DFT results

[hybrid DFT (HSE06)] an N vacancy near the interface of pseudomorphic Al0.25Ga0.75N on GaN(0001), 3.6 Å into the GaN from interface 2, the N face, (000-1), of GaN against Al0.25Ga0.75N, at a site bonded to 4 Ga (remark: one site in one model; this method missed its lab check): isotropic 69Ga hyperfine splitting constant of the atom bearing the most spin density, in the +2 charge state = 72.6 MHz